formula & system & theory & remark & oxygen K-edge photoabsorption cross section at peak 1 of 2 [Mb] & O K-edge XAS peak cross-section (peak 2 of 2) [Mb] \\
\hline
amorphous Ga2O3 & O atom (of a hydroxyl; neighbours Ga at 1.90 Å (which has 5 O), Ga at 2.01 Å (6 O); H at 0.969 Å; 0.97 Å from the defect) at interstitial H (charge +1; as a hydroxyl; nearest metals Ga at 2.3 Å, Ga at 2.6 Å, Ga at 2.7 Å, Ga at 2.8 Å and Ga at 2.9 Å), 1 eV broadening, energy scale calibrated to ZnO's measured peak & LAK with a full core hole on r2SCAN geometries & not checked against measurements; a learned potential made the glass; includes a lasting rearrangement of the glass & 1.39 & 0.74 \\